TiCrN2 (space group P4/mmm, tetragonal) was studied in MACE-MPA-0 (machine-learned potential), where its average volume per atom equals 8.8 Å³/atom. Within GGA-PBEsol, ZrTaTi2Si4 (space group Pmmm, orthorhombic) is found to have an average volume per atom of 15.3 Å³/atom. Within GGA-PBE, PbFeO2 (space group P4/mmm, tetragonal) is found to have an average volume per atom of 14.3 Å³/atom. Within GGA-PBEsol, InSc2AlN4 (space group P-4m2) (+0.75% biaxial strain in the (001) plane) is found to have an average volume per atom of 13.5 Å³/atom.